At the DFT-r2SCAN level, Tl2Ca2O5 in Cmc21 shows a mass density of 7.43 g/cc, an energy above the convex hull of competing phases of -3 meV atom⁻¹ and an E_coh of 4.37 eV atom⁻¹. At the DFT-r2SCAN level, yttrium arsenide (YAs) in P63/mmc shows a mass density of 5.44 g/cc, an energy above the convex hull of competing phases of 53 meV atom⁻¹, an E_coh of 5.26 eV atom⁻¹ and a total DOS at the Fermi energy of 0.08 per eV per atom. In experiments on YAs (Fm-3m), the density is 5.59 g/cm³ (298 K) and the cohesive energy is 1043 kJ/mol, or 5.405 eV per atom (heats of formation).